Simulation summary

wurtzite GaN [P63mc], As on N's site next to As on N's site, charge +1, spin 1/2, about Cs symmetry, nucleus: Ga with 3 N at 1.92 to 1.93 Å and 1 As at 2.29 Å, 2.29 Å from the atom with the most spin, mean of 2 alike; hybrid DFT (HSE06); C<sub>Q</sub>(⁶⁹Ga) 19.0 MHz; nuclear quadrupole coupling asymmetry η 0.07; net spin within the atom's Voronoi cell 0.001 electrons; l = 0 projected spin population in the atom's PAW sphere -0.001 electrons; N<sub>p</sub>↑ − N<sub>p</sub>↓ in the atom's PAW sphere -0.003 electrons; d-orbital spin population in the atom's PAW sphere 0.002 electrons